| Formula | Symmetry | Theory | Elastic stiffness coefficient c<sub>44</sub> [GPa] | Polycrystalline Poisson's ratio ν (Hill average) | Speed of sound (longitudinal, polycrystalline) [km/s] | Transverse wave speed c<sub>T</sub> in a polycrystalline solid [km/s] | Θ<sub>D</sub> (elastic) [K] |
|---|---|---|---|---|---|---|---|
| rhombohedral AsAl<sub>2</sub>CNO | #166 | MACE-MPA-0+D3(BJ) (machine-learned potential) | 71.26 | 0.323 | 7.991 | 4.085 | 605.1 |
| tetragonal Mg<sub>2</sub>HgZnS<sub>4</sub> | #121 | PET-OMat-S+D3(BJ) (machine-learned potential) | 28.19 | 0.356 | 4.631 | 2.191 | 260.6 |
| ZrRhAl5 | P4/mmm | SevenNet-l3i5 (machine-learned potential) | 52.41 | 0.333 | 5.931 | 2.969 | 382.5 |
| AuPd2Te6 | P-31m, #162 | PET-OMAD-S (machine-learned potential) | 42.08 | 0.321 | 3.557 | 1.827 | 210.4 |